Simulation summary

rhombohedral ordered Mg₀.₂Zn₀.₈S [#160] by PET-OMat-S (machine-learned potential) → shear modulus (Hill average) 30.30 GPa, Young's modulus (Hill average) 78.88 GPa, elastic constant C11 110.5 GPa, elastic constant C12 49.01 GPa, elastic constant C13 38.19 GPa, elastic constant C33 124.8 GPa
orthorhombic TiTaAl₄ [#38] by PBEsol → formation energy -0.34 eV/atom
monoclinic Ta₂Ru₂IrCo₃ [#12] by PBEsol → volume 13.2 Å³/atom
cubic BiTe [#216] by GFN1-xTB (tight binding) → energy relative to the P-3m1 structure 820.8 meV/atom
cubic ScAg₂Mg [#225] by PBE → formation energy -0.29 eV/atom
trigonal MnFeTe₂ [#164], biaxially strained by +0.5% in the (0001) plane by MACE-MPA-0 (machine-learned potential) → energy relative to the unstrained cell 0.252 meV/atom, mean in-plane stress, positive in tension 0.391 GPa
tetragonal SrAuSi₃ [#107], biaxially strained by +2.25% in the (001) plane by PET-OMAD-S (machine-learned potential) → energy relative to the unstrained cell 6.861 meV/atom, mean in-plane stress, positive in tension 2.732 GPa
Hf2ZrTiO8 [P-42m], +1.2% biaxial strain in the (001) plane by r2SCAN → mean in-plane stress, positive in tension 5.390 GPa